Computed values

LiCoBO3 in P-1; HSE06; calculated least direct gap 4.96 eV
Zr6PtZn5 in No. 71; r2SCAN; mean Bader charge (Zr) 1.22 e; mean Bader charge (Pt) -2.20 e; mean Bader charge (Zn) -1.03 e